Calculated properties

MVS gives Pd9CuSn2 in P4/mmm a theoretical band gap of 0.0 eV.